At the binary-encounter-Bethe (BEB) theory on Hartree-Fock orbitals with an ωB97M-V threshold level, gaseous ReO3Cl (name: chlorotrioxorhenium) (remark: not checked against measurements; Hartree-Fock's electronic state may differ from DFT's) shows a peak value of the total electron ionisation cross-section Q_ion of 9.86 Å² and an electron ionization (EI) cross-section peak energy of 94 eV. At the binary-encounter-Bethe (BEB) theory on Hartree-Fock orbitals with an ωB97M-V threshold level, gaseous ZnMe(dmp) (name: (3-dimethylaminopropyl)(methyl)zinc) (remark: not checked against measurements) shows a peak value of the total electron ionisation cross-section Q_ion of 21.0 Å² and an electron ionization (EI) cross-section peak energy of 78 eV. According to binary-encounter-Bethe (BEB) theory on Hartree-Fock orbitals with an ωB97M-V threshold, gaseous C2H (name: ethynyl radical) has a peak value of the total electron ionisation cross-section Q_ion of 3.92 Å². At the binary-encounter-Bethe (BEB) theory on Hartree-Fock orbitals with an ωB97M-V threshold level, gaseous GaMe3(PH3) (name: trimethyl(phosphine)gallium) (remark: not checked against measurements) shows a peak value of the total electron ionisation cross-section Q_ion of 17.3 Å² and an electron ionization (EI) cross-section peak energy of 70 eV. At the binary-encounter-Bethe (BEB) theory on Hartree-Fock orbitals with an ωB97M-V threshold level, gaseous BCl2(acac) (name: (acetylacetonato)dichloroborane) (remark: not checked against measurements) shows a peak value of the total electron ionisation cross-section Q_ion of 20.7 Å² and an electron ionization (EI) cross-section peak energy of 79 eV. At the binary-encounter-Bethe (BEB) theory on Hartree-Fock orbitals with an ωB97M-V threshold level, gaseous CClBrI (name: bromochloroiodomethyl radical) (remark: not checked against measurements) shows a peak value of the total electron ionisation cross-section Q_ion of 13.6 Å² and an electron ionization (EI) cross-section peak energy of 64 eV. According to binary-encounter-Bethe (BEB) theory on Hartree-Fock orbitals with an ωB97M-V threshold, gaseous YCl2(OEt) (name: dichloro(ethoxo)yttrium) (remark: not checked against measurements; Hartree-Fock's electronic state may differ from DFT's) has a peak value of the total electron ionisation cross-section Q_ion of 16.8 Å² and an electron ionization (EI) cross-section peak energy of 76 eV. At the binary-encounter-Bethe (BEB) theory on Hartree-Fock orbitals with an ωB97M-V threshold level, gaseous Zn(OtBu) (name: (tert-butoxo)zinc) (remark: not checked against measurements) shows a peak value of the total electron ionisation cross-section Q_ion of 14.9 Å² and an electron ionization (EI) cross-section peak energy of 80 eV.